{"formula": "Fr2TlAlF6", "sg": "Fm-3m", "case": "(1 1 0) slab, d_slab = 12.9 Å", "xc": "DFT (PBEsol)", "electron affinity χ [eV]": 2.02}
{"formula": "Co4InO8", "sg": "F-43m", "case": "Ir_Co, sublattice concentration 1/8", "xc": "r2SCAN+rVV10", "DOS near E_F (about ±0.4 eV) [states/eV per atom]": 0.648, "DOS spin polarization near E_F [%]": -35.04, "net spin magnetic moment per cell [Bohr magnetons]": 1.996, "maximum local spin moment [Bohr magnetons]": 0.482}
{"formula": "TbAgTe2", "sg": "P-421m", "case": "(1 0 0) slab, d_slab = 3.5 Å", "xc": "HISS", "remark": "not the ground state", "magnetic moment [μ_B/atom]": 1.50}
{"formula": "HfZrSe10", "sg": "Amm2", "xc": "r2SCAN+D3(BJ)", "avg. distance from Hf to its 8 NNs [Å]": 2.723}
{"formula": "NiAgCu3", "sg": "Cm", "xc": "HSE06 hybrid DFT", "calculated E_gap [eV]": 0.00}
{"formula": "Ta3C2", "sg": "R-3c", "xc": "DFT (PBEsol)", "calculated E_gap [eV]": 0.00}
{"formula": "Ba2Pd6CuP", "sg": "R-3m", "case": "Ag_Cu, sublattice concentration 1/4", "xc": "DFT (PBEsol)", "substitution energy [eV]": 0.66}
{"formula": "Ca3Ga3Si2TaO14", "sg": "P321", "case": "Cl_O (next to 1 Ga and 1 Si), sublattice concentration 1/28", "xc": "HSE06 hybrid DFT", "calculated max. energy gap near E_F [eV]": 5.339, "calculated energy of the lowest unoccupied state relative to the highest occupied state [eV]": 0.000}
{"formula": "CaMg2La", "sg": "Fm-3m", "case": "Ti_Ca, sublattice concentration 1/8", "xc": "DFT (PBEsol)", "remark": "doubtful", "maximum local spin moment [Bohr magnetons]": 1.454}
{"formula": "BaMnFeAs2", "sg": "I-4m2", "case": "Cd substituting for Mn, 1 in 5", "xc": "DFT (PBEsol)", "remark": "doubtful", "substitution energy [eV]": 1.60}
{"formula": "chalcopyrite AgAlS2", "sg": "I-42d", "case": "Bi_Ag, sublattice concentration 1/8", "xc": "BEEF-vdW", "substitution energy [eV]": 2.07}
{"formula": "Li2O", "sg": "Fm-3m", "experiment": "bulk modulus 89 GPa (room temperature or extrapolated to static limit)", "xc": "AFQMC", "compression modulus [GPa]": 85}
{"formula": "Al5Ge", "sg": "Cmmm", "case": "neutral V_Ge, supercell of 36 atoms, under germanium-rich conditions", "xc": "PET-OMAD-S (machine-learned potential)", "ΔE_f [eV]": 0.49}
{"formula": "ScSbTe3", "sg": "Pnma", "case": "Y_Sc, dopant: Y, 12.5%", "xc": "r2SCAN meta-GGA", "a [Å]": 10.70, "unit-cell edge length b [Å]": 4.234, "lattice parameter c [Å]": 15.03, "⟨d_NN⟩ (dopant site, 6-fold coordination) [Å]": 3.060, "relative change in volume per atom [%]": 1.134}
{"formula": "Zr4TaNb3N8", "sg": "Amm2", "case": "neutral V_Nb (site 1 of 3), calculated in a cell of 32 atoms", "xc": "r2SCAN meta-GGA", "mean outward NN displacement Δr around the defect [Å]": 0.100, "max. displacement of host atoms [Å]": 0.129}
{"formula": "CrMnRuSb", "sg": "F-43m", "case": "(1 1 0) slab, d_slab = 6.5 Å", "xc": "HSE06 hybrid DFT", "DOS near E_F (about ±0.2 eV) [states/eV per atom]": 0.240, "DOS spin polarization near E_F [%]": 76.05, "maximum local spin moment [Bohr magnetons]": 4.408}
{"formula": "Sr2In2Bi2As", "sg": "C2/m", "case": "neutral V_As, calculated in a cell of 28 atoms", "xc": "r2SCAN meta-GGA", "DOS near E_F (about ±0.4 eV) [states/eV per atom]": 0.360}
{"formula": "SnGe15", "sg": "Cm", "case": "neutral Sn_Ge (site 14 of 15), calculated in a cell of 48 atoms", "xc": "r2SCAN0", "calculated max. energy gap near E_F [eV]": 0.885, "calculated energy of the lowest unoccupied state relative to the highest occupied state [eV]": 0.885}
{"formula": "Mg3Ir2Cu", "sg": "Cmmm", "case": "(100) surface, 4.3 Å film", "xc": "DFT (PBEsol)", "workfunction [eV]": 3.37}
{"formula": "BaAl2Te4", "sg": "P4/nbm", "xc": "HISS", "calculated E_gap [eV]": 2.59}
{"formula": "ScNiAl", "sg": "P-62m", "case": "(10-10) surface, 11.8 Å film", "xc": "HSE06 hybrid DFT", "remark": "doubtful: it includes the strain energy of another functional's geometry", "γ_surf [J m⁻²]": 1.90}
{"formula": "AgInGeO4", "sg": "I-4", "xc": "DFT (PBEsol)", "compression modulus [GPa]": 62}
{"formula": "HfTi3Pt6", "sg": "Amm2", "xc": "MACE-MPA-0 (machine-learned potential)", "E_form [eV atom⁻¹]": -0.96}
{"formula": "InGa5TeSe5", "sg": "Cm", "case": "two-dimensional structure, thickness of 2 layers", "xc": "r2SCAN+D3(BJ)", "calculated E_gap [eV]": 1.72}
{"formula": "Hg2SeTe", "sg": "Pmn21", "case": "(100) surface, 13.4 Å film", "xc": "LAK", "electron affinity χ [eV]": 4.59}
{"formula": "orthorhombic SiSe2", "sg": "Ibam", "case": "Cu substituting for Si, 1 in 12", "xc": "rVV10", "substitution energy [eV]": 2.45}
{"formula": "BaSr2Fe3O9", "sg": "P-3m1", "xc": "r2SCAN+rVV10", "remark": "doubtful: it includes the strain energy of another functional's geometry", "E_form [eV atom⁻¹]": -2.32}
{"formula": "BaOsF6", "sg": "R-3", "case": "(11-20) slab, d_slab = 7.5 Å", "xc": "HSE06 hybrid DFT", "ionization energy [eV]": 6.70}
{"formula": "Mo2Se3Te", "sg": "Pm", "case": "neutral Se_Te, 24-atom cell, chemical potentials of the pure elements", "xc": "r2SCAN meta-GGA", "remark": "doubtful: it includes the strain energy of another functional's geometry", "ΔE_f [eV]": -0.39}
{"formula": "ScHfTe4", "sg": "P2/m", "case": "two-dimensional structure, 1 monolayer", "xc": "HSE06+D3(BJ)", "workfunction [eV]": 5.89}
{"formula": "Mg3SeS2", "sg": "Pm", "xc": "AM05", "remark": "doubtful: it includes the strain energy of another functional's geometry", "energy relative to the composition-weighted average of MgSe and MgS in their R3m forms [meV/atom]": 8.005}
{"formula": "Rh2ZnGe", "sg": "P4/mmm", "xc": "r2SCAN meta-GGA", "DOS near E_F (about ±0.4 eV) [states/eV per atom]": 0.391}